Computed values

* Sb3GaAs4 [P3m1, no. 156], at 3 GPa: DFT-PBE density of states within about 0.2 eV of the Fermi level 0.327 states/eV per atom
* TiW3N2 [Imm2]: DFT-r2SCAN density of states within about 0.2 eV of the Fermi level 0.334 states/eV per atom
* Al2Ga2N3Sb [Pm, no. 6]: DFT-PBEsol density of states within about 0.2 eV of the Fermi level 0.239 states/eV per atom
* Sn2In2Ag [I4mm, no. 107], -2.25% equibiaxial strain in (001): revPBE density of states within about 0.2 eV of the Fermi level 0.450 states/eV per atom
* ordered Ta0.4Nb0.6C [R-3m, no. 166], same cell size and shape as Ta2Nb3N5: DFT-PBE density of states within about 0.2 eV of the Fermi level 0.355 states/eV per atom
* W6Ta [Fmmm, no. 69]: DFT (LDA) density of states within about 0.2 eV of the Fermi level 0.402 states/eV per atom
* PbGe [F-43m, no. 216], same cell size and shape as SnGe: rSCAN density of states within about 0.2 eV of the Fermi level 0.102 states/eV per atom
* W3Re [Pm-3n], -1.5% biaxial strain in the (001) plane: DFT-PBEsol density of states within about 0.2 eV of the Fermi level 0.809 states/eV per atom, energy relative to the unstrained cell 15.78 meV/atom, mean in-plane stress, positive in tension -11.23 GPa
* molybdenum monocarbide [Cmcm, no. 63], same cell size and shape as MoB: LAK density of states within about 0.2 eV of the Fermi level 0.419 states/eV per atom, mean Fermi velocity 5.838 10⁵ m/s
* HgAc4CdGe2 [R-3m, no. 166]: optB86b-vdW density of states within about 0.2 eV of the Fermi level 1.000 states/eV per atom
* Co3RuSi4 [R3, no. 146]: DFT-PBE density of states within about 0.2 eV of the Fermi level 0.561 states/eV per atom, spin polarisation near the Fermi level -49.06 %, largest spin moment on one atom 0.292 μB
* WZrSi4 [F222, no. 22], same cell size and shape as TiWSi4: DFT-PBE density of states within about 0.2 eV of the Fermi level 0.285 states/eV per atom
* NaAlSi [P4/nmm], +1.5% uniaxial strain along [001]: DFT-r2SCAN density of states within about 0.2 eV of the Fermi level 0.104 states/eV per atom, energy relative to the unstrained cell 0.870 meV/atom, uniaxial stress, positive in tension 0.893 GPa
* ordered NiSi0.25Ge0.75 [Pm, no. 6]: DFT-PBEsol density of states within about 0.2 eV of the Fermi level 0.270 states/eV per atom
* D023 hafnium trialuminide [I4/mmm, no. 139], [001] axis strained uniaxially by +2%: DFT-PBE density of states within about 0.2 eV of the Fermi level 0.262 states/eV per atom
* VW2N3 [P-6, no. 174]: DFT-PBE density of states within about 0.2 eV of the Fermi level 0.823 states/eV per atom
* LaNdBr4, 2D sheet, biaxial strain ε_∥ = +1.5%: RPBE density of states within about 0.2 eV of the Fermi level 0.300 states/eV per atom, spin polarisation near the Fermi level 62.26 %, largest spin moment on one atom 4.104 μB
* SnCu3Ag3Sb [Pmm2, no. 25], under biaxial strain of +2% in the (001) plane, other dimensions fixed: DFT-PBEsol density of states within about 0.2 eV of the Fermi level 0.232 states/eV per atom, energy relative to the unstrained cell 9.013 meV/atom, mean in-plane stress, positive in tension 4.296 GPa
* tungsten telluride, 2D sheet: optB86b-vdW density of states within about 0.2 eV of the Fermi level 0.167 states/eV per atom
* Pt2Fe5Ni [Cmmm, no. 65]: WC density of states within about 0.2 eV of the Fermi level 0.848 states/eV per atom, spin polarisation near the Fermi level -59.78 %, largest spin moment on one atom 2.802 μB
* mitrofanovite Pt3Te4 [R-3m, no. 166], +3% equibiaxial strain in (0001): PBE+D3(BJ) density of states within about 0.2 eV of the Fermi level 0.353 states/eV per atom, energy relative to the unstrained cell 21.73 meV/atom, mean in-plane stress, positive in tension 5.044 GPa
* ordered Hf0.25Ti0.75Si [Pm, no. 6], +3% equibiaxial strain in (001): DFT-PBE density of states within about 0.2 eV of the Fermi level 0.322 states/eV per atom
* NbReS2Se2 [P-6m2], -1.5% biaxial strain in the (0001) plane: DFT (LDA) density of states within about 0.2 eV of the Fermi level 0.740 states/eV per atom
* Ti3WC4 [Pm-3m], on the lattice of V3WC4: DFT-PBEsol density of states within about 0.2 eV of the Fermi level 0.301 states/eV per atom
* antiperovskite PdMn3N: DFT-PBE (remark: not the ground state) density of states within about 0.2 eV of the Fermi level 0.737 states/eV per atom, spin polarisation near the Fermi level 14.41 %, largest spin moment on one atom 2.523 μB
* CV2 [P-3m1, no. 164]: DFT-PBEsol density of states within about 0.2 eV of the Fermi level 0.541 states/eV per atom, mean Fermi velocity 2.219 10⁵ m/s
* θ-Al2Cu [I4/mcm], +2% biaxial strain in the (001) plane: optB86b-vdW (remark: doubtful: the k-mesh, or the interpolation on it, may be too coarse) density of states within about 0.2 eV of the Fermi level 0.325 states/eV per atom
* RuZrSr2O6 [P4/mmm, no. 123]: DFT-PBEsol (remark: not the ground state; doubtful) density of states within about 0.2 eV of the Fermi level 0.399 states/eV per atom, largest spin moment on one atom 0.404 μB
* ordered Sn0.25Si0.75 [R-3m, no. 166]: DFT-PBEsol density of states within about 0.2 eV of the Fermi level 0.518 states/eV per atom, mean Fermi velocity 7.940 10⁵ m/s
* SnAu2InAg [P3m1, no. 156], at 4 GPa: DFT (LDA) density of states within about 0.2 eV of the Fermi level 0.335 states/eV per atom
* MoP [P-6m2], -2.4% biaxial strain in the (0001) plane, other dimensions held: DFT-r2SCAN density of states within about 0.2 eV of the Fermi level 0.333 states/eV per atom, mean Fermi velocity 6.986 10⁵ m/s, energy relative to the unstrained cell 26.77 meV/atom, mean in-plane stress, positive in tension -12.96 GPa
* LaGeGa [I-4m2, no. 119]: DFT-PBE density of states within about 0.2 eV of the Fermi level 0.389 states/eV per atom